DFT results

PBEsol gives a neutral native Fr interstitial (Frᵢ) in NbFr₂F₆ in P-3m1 (27-atom supercell) a largest atomic shift in the host crystal of 1.151 Å. r2SCAN predicts that neutral interstitial H (Hᵢ) in Zn₂PBr in I-42d (32-atom supercell) has a largest atomic shift in the host crystal of 0.840 Å. r2SCAN gives neutral interstitial Xe (Xeᵢ) in RuLiF₆ in P312 (24-atom supercell) a largest atomic shift in the host crystal of 2.710 Å. r2SCAN gives a neutral N interstitial in BaPtPd2 in C2/m (36-atom cell) a largest atomic shift in the host crystal of 0.228 Å.